DFT results

## MoO2(OH)2·H2O (Pc, #7)
r2SCAN+rVV10 results
effective mass of electrons: 1.40 m0

## Cu2CdSnTe3S (Cm)
r2SCAN+rVV10 results
effective mass of electrons: 0.20 m0

## Rb3Sc3ZrSe8 (R-3m)
r2SCAN+rVV10 results
effective mass of electrons: 0.84 m0

## K3InF6 (Pn-3, #201)
r²SCAN results
effective mass of electrons: 0.62 m0